DFT results

Q: What does r2SCAN give for Mg2HgSSe2 in Cmc21?
A: The θD^el is 214.6 K.

Q: What does PET-OMAD-S (machine-learned potential) give for CdZnS2 in P4/mmm?
A: The G_VRH is 40.92 GPa, the VRH Young's modulus is 105.6 GPa, the single-crystal elastic constant C11 is 137.5 GPa, the single-crystal elastic constant C12 is 59.02 GPa, the single-crystal elastic constant C13 is 53.77 GPa and the single-crystal elastic constant C33 is 145.3 GPa.

Q: What does HSE06 give for InAl3P2SbAs in Cm (-2% biaxial strain in the (100) plane)?
A: The computed E_gap is 1.5 eV.

Task: estimate the r2SCAN result for CdMgS2 in Cmc21.
Answer: volume per atom 22 Å^3/atom